Calculated properties

crystal & space group & system & functional & remark & isotropic ⁷³Ge hyperfine coupling a [MHz] & axial ⁷³Ge hyperfine coupling b (A∥ = a + 2b) [MHz] \\
\hline
rutile germania & - & manganese at the germanium position (Mn_Ge), charge -1, spin 2, about D2h symmetry, nucleus: Ge with 6 O at 1.81 to 1.92 Å, 3.45 Å from the atom with the most spin, mean of 4 alike & PBEsol on HSE06 geometries & the isotropic part lacks core polarization & -9.59 & -0.08 \\
diamond-cubic Ge & Fd-3m & W on Ge's site, at the measured lattice, charge -1, spin 1/2, about D2d symmetry, nucleus: Ge with 4 Ge at 2.45 Å, 4.01 Å from the atom with the most spin, mean of 4 alike & PBEsol on HSE06 geometries & the isotropic part lacks core polarization & -20.9 & -0.99 \\